{"compound": "S diffusion along the Σ7(321)[-111] STGB in fcc Cu", "method": "RPBE", "remark": "the same calculation in r2SCAN missed its lab check", "segregation energy from its most stable site in bulk Cu (negative if bound) [eV]": -0.91}
{"compound": "HF2⁻-mediated Sn–O bond scission in the SnO2 model cluster Sn(OH)F2-OSn(OH)3 in water", "system": "pathway with the entering group first bound to the metal, at 1 M etchant with 3 more explicit waters", "method": "PBE0-D3(BJ)/SMD//B3LYP-D4", "remark": "this method missed its lab check; the metal has fewer neighbors than in many solids, so may react far more easily than its film; the metal may hold too few waters; ωB97M-V's barriers on metals are below measured ones; forms with a further bridge, which can be much lower, were left out", "Gibbs energy barrier at 25 °C (largest rise from the reactants or any minimum reached first) [kJ/mol]": 85.8, "log10 of the Eyring rate per bond in s⁻¹ (25 °C, 1 mol/L of etchant)": -2.2}
{"compound": "Si dangling bond with three N back-bonds where Al replaces the Si, near the Si3N4/Al0.25Ga0.75N interface on the polar faces", "system": "1.0 Å from the N-face Al0.25Ga0.75N (000-1) interface (interface 2) into the amorphous Si3N4", "method": "HSE06 hybrid DFT", "remark": "one site in one model; a hybrid's energy for a metal is a doubtful reference; not checked against measurements", "passivation reaction energy (negative if exothermic) exchanging atoms with fcc Al and Si (Fermi level at mid-gap of Al0.25Ga0.75N) [eV]": -0.56}
{"compound": "aqueous conversion of [MoO(HPO4)(H2O)4] (octahedral, singlet, ligand bound by 1 phosphoryl O, protonated at phosphoryl O) to [Mo(H2PO4)(OH)3(H2O)2] (octahedral, triplet, ligand bound by 1 phosphoryl O, protonated at phosphoryl O ×2)", "system": "balanced by liquid water; ligand, in any protonation state: phosphate", "method": "ωB97M-V/SMD//B3LYP-D4 with 12 explicit outer waters and a learned potential's vibrations", "remark": "not checked against measurements; unsure by about 10 kJ/mol", "standard Gibbs energy change at 25 °C [kJ/mol]": 21.0}
{"compound": "SiHI2 adsorbed on Ru/Si-terminated CsCl-type RuSi(110) precovered with 16.5 Ru per nm²", "system": "lateral cell area: 0.97 nm²", "method": "optB88-vdW//rev-vdW-DF2", "remark": "the same calculation in rev-vdW-DF2 missed its lab check on clean surfaces; the program warned about an electronic state; an adsorbed state may be short-lived", "formation energy (against HI(g), SiH4(g) and H2(g)) [eV]": -3.18, "change in adsorption energy from the clean surface (positive if weaker) [eV]": 0.27}
{"compound": "amorphous In-Zn oxide (In:Zn = 5:1)", "system": "In atom (neighbours O at 2.08, 2.09, 2.13 and 2.17 Å; H at 2.24 Å; nearest metal Zn at 3.12 Å; 2.11 Å from the defect) at an O vacancy with one H 2.3 Å away (charge 0; as H on metal; the missing O was bonded to 3 In; the metals nearest to the vacant site are In at 1.9 Å, In at 2.1 Å, In at 2.2 Å, In at 2.9 Å and In at 3.3 Å)", "method": "r2SCAN meta-GGA", "remark": "not checked against measurements; a learned potential made the glass; it may ionize in a larger cell; this method's Ga and In couplings were 30 to 70% too small in two measured radicals; the isotropic part lacks core polarization; this form is never the stable one in HSE06", "isotropic ¹¹⁵In hyperfine coupling [MHz]": 1094, "principal ¹¹⁵In hyperfine value (smallest in size) [MHz]": 1050, "principal ¹¹⁵In hyperfine value (middle in size) [MHz]": 1054, "principal ¹¹⁵In hyperfine value (largest in size) [MHz]": 1178}
{"compound": "(-111) surface of monoclinic HfO2, originally clean, then dosed with 0.8 HBr per nm²", "system": "recoil ejection of OH from the surface, COM kick to OH along the outward normal, E_recoil = 7.527 eV, 2 O-Hf bonds to slab, group's O at depth 1.11 Å from topmost atom, A_cell = 1.31 nm², T = 0 K, one run", "method": "r²SCAN molecular dynamics", "greatest force pulling the OH back [eV/Å]": 3.66, "rise of the OH at the greatest force [Å]": 0.71, "angle of its flight from the normal (as the OH comes clear) [degrees]": 30, "kinetic energy of its lateral motion (as the OH comes clear) [eV]": 0.23, "kinetic energy of its rotation and vibration (as the OH comes clear) [eV]": 0.07, "kinetic energy of the slab (as the OH comes clear) [eV]": 0.22}
{"compound": "supported Mg_2 cluster on a single layer of MoSe2", "system": "most stable cluster geometry obtained, surface reaction not included", "method": "rev-vdW-DF2", "remark": "the same calculation in r2SCAN+rVV10 missed its lab check; a cluster changed between flat and heaped in this method", "binding energy per atom against isolated adatoms (positive if bound) [eV]": 0.13, "energy to detach one atom as an isolated adatom [eV]": 0.26, "energy per atom relative to the bulk metal [eV]": 0.89, "binding energy per atom against free atoms (positive if bound) [eV]": 0.49}